Simulation summary

Formula; Space group; System; Functional; Volume [Å³ per atom]
Zr3Te2; I4/mmm; +1.5% biaxial strain in the (001) plane; rev-vdW-DF2; 26